Computed values

* SiN (Pnnm): HSE06 calculated band gap 2.67 eV
* InPd2(001) surface (Pnma, orthorhombic), 16.5 Å film: HSE12s calculated band gap 0.00 eV